Simulation summary

| crystal | symmetry | case | method | remark | result | experiment |
|---|---|---|---|---|---|---|
| KTl(CO3)2 | R-3 | - | r2SCAN+rVV10 | - | theoretical band gap Eg 2.35 eV | - |
| KCaBi | P4/nmm | start: r²SCAN | GW (G0W0 from r2SCAN) | - | theoretical band gap Eg 1.92 eV | - |
| Pd6Ga2Si | P-62m | - | DFT-PBE | - | modulus of rigidity (G) 34.9 GPa; E 97 GPa | - |
| wolframite-type gallium niobate | - | - | HSEsol | - | theoretical minimum vertical gap between the valence and conduction bands 4.94 eV; density ρ 6.08 g/cm3 | - |
| tetragonal KNiSn | P4/nmm | - | DFT-r2SCAN | - | density ρ 4.41 g/cm3; energy relative to competing phases 125 meV atom⁻¹; cohesive energy 3.05 eV atom⁻¹; N(EF) 0.34 per eV per atom | - |
| LiCuMnS2 | I212121 | - | DFT-r2SCAN | - | magnetic moment 0.00 μB/atom | - |
| rhombohedral BaNb2V2O11 | R-3m | - | DFT-r2SCAN | - | theoretical band gap Eg 2.62 eV | - |
| orthorhombic magnesium tin nitride (MgSnN2) | Pmc21 | - | DFT-HSE06 | - | ΔHf -0.36 eV atom⁻¹ | - |
| trigonal Cr2WO6 | P-31c | - | DFT-PBE | - | density ρ 6.85 g/cm3; energy relative to competing phases 72 meV atom⁻¹; cohesive energy 5.92 eV atom⁻¹ | Cr2WO6 (P42/mnm): density = 6680 kg/m³ |
| MgIrSn3 | P3121 | - | DFT-PBE | - | volume per atom 23.1 Å³/atom | - |
| TiBr2Cl | Cmcm | - | r2SCAN+U+rVV10 | - | volume per atom 27.9 Å³/atom | - |
| monoclinic LiAuO2 | C2/m | - | DFT-r2SCAN | - | density ρ 7.95 g/cm3; energy relative to competing phases 456 meV atom⁻¹; cohesive energy 3.24 eV atom⁻¹; N(EF) 0.24 per eV per atom | - |
| HgTiO3 | R-3c | - | DFT-PBE | - | modulus of rigidity (G) 76 GPa; E 201 GPa | - |
| Na2CaPaF9 | P4/mmm | - | DFT-r2SCAN | - | volume per atom 13.1 Å³/atom | - |
| triclinic NaMo2O2(PO4)(P2O7) | P-1 | - | r2SCAN+U | the magnetic order is undecided | maximum local magnetic moment 0.44 Bohr magnetons; spontaneous magnetization 0.00 T; energetic preference for ferromagnetism over the lowest-lying alternative ordering -3 meV per magnetic atom | - |
| rhombohedral Ag2TiBr6 | R3 | - | GW (G0W0 from r2SCAN) | - | theoretical band gap Eg 1.94 eV | - |
| orthorhombic copper zinc silicon sulfide (Cu2ZnSiS4) | Pmn21 | - | DFT-HSE06 | - | theoretical band gap Eg 2.67 eV | band gap = 3.04 eV (orthorhombic, wurtzite-derived) |
| R-niobium pentoxide | - | - | r2SCAN+rVV10 | - | density ρ 4.53 g/cm3; energy relative to competing phases 29 meV atom⁻¹; cohesive energy 6.87 eV atom⁻¹ | Nb2O5 (phase not stated): density = 4.55 g/cm³, cohesive energy = 6.79 eV per atom |
| monoclinic CuMnO2(OH)2 | Cm | - | r2SCAN+rVV10 | - | volume per atom 8.8 Å³/atom | - |
| monoclinic Ta2NiTe3 | C2/m | - | r2SCAN+rVV10 | - | theoretical band gap Eg 0.00 eV | - |
| rhombohedral rubidium germanium bromide | - | - | DFT-r2SCAN | - | magnetic moment 0.00 μB/atom | - |
| Fr2UNpO6 | Fm-3m | - | r2SCAN+U | - | volume per atom 17.2 Å³/atom | - |
| orthorhombic LiBaSmSe3 | Cmcm | - | DFT-PBE | - | volume per atom 27.7 Å³/atom | - |
| β-bismuth oxide | - | - | DFT-HSE06 | - | theoretical band gap Eg 2.54 eV | band gap = 2.58 eV (β, tetragonal) |